DFT results

At the PET-OMAD-S+D3(BJ) (machine-learned potential) level, W2MoSe4Te2 [Cm] shows a bulk modulus of 72 GPa.